DFT results

| Crystal | Symmetry | System | Theory | Mean electron effective mass [electron masses] |
|---|---|---|---|---|
| Cd2GeO6Sn | R3 | - | GGA-PBE | 0.16 |
| Cd4ClIP6 | C2 | (010)-plane biaxial strain: +1.6%, cell clamped out of plane | GGA-PBE | 0.33 |